Computed values

## Ir, slab model of the (111) surface, thickness ~11 Å, Rh replacing the outermost Ir atoms
RPBE results
electronic DOS in a window of about ±0.2 eV centered on the Fermi energy: 1.358 states/eV per atom

## In2CS [P3m1], Ti substituting for In (4-fold site), under +1% of biaxial strain in the (0001) plane (on the ordered crystal's own axes), 1 in 18
DFT (r2SCAN) results
largest atomic spin magnetic moment: 0.539 μB

## (001)-oriented MnS surface [Fm-3m], d_slab = 12.4 Å
DFT (PBEsol) results
remark: not the ground state
net magnetization: 2.08 μB per atom

## (11-20)-oriented CIn2O surface [P-6m2], d_slab = 3.9 Å
DFT (PBEsol) results
computed smallest direct gap: 1.053 eV

## SiTa2, slab model of the (101) surface, slab thickness of about 10 Å
DFT (PBEsol) results
a: 6.139 Å
length of lattice vector b: 7.940 Å
average nearest-neighbor distance: 2.565 Å
vertical distance between the top and bottom atoms: 8.166 Å

## (11-20)-oriented AlAs2B surface [R3m], d_slab = 7.4 Å
DFT (PBE) results
average nearest-neighbor distance: 2.166 Å
film thickness (nucleus to nucleus): 6.583 Å
shortest interatomic contact: 2.062 Å

## ordered Si0.5Sn0.25Ge0.25 [Pmm2]
DFT (PBE) results
V/N: 24.7 Å3/atom

## Y2ScInN4 [Cm], (010) surface, 6.8 Å film
DFT (PBE) results
ionization energy: 3.77 eV

## 4H-S2Sn, 2D sheet, 2 ML
PBE+D3 results
ionization energy: 6.71 eV
experiment: S2Sn (P-3m1): ionisation energy = 6.54 eV

## F6GaSc [R-3]
PW91 results
electron effective mass: 1.07 mₑ

## Mo3S4Se2, 2D sheet
DFT (PBE) results
electron affinity: 4.08 eV

## Mo2S3Se3W [Cm], 2D sheet, 1-layer
PBE+D3(BJ) results
remark: doubtful
electron affinity: 3.69 eV